First-principles data

HSE06 gives a (110)-cut slab of indium phosphide (InP) (about 10 Å thick) an electron affinity (EA) of 3.95 eV.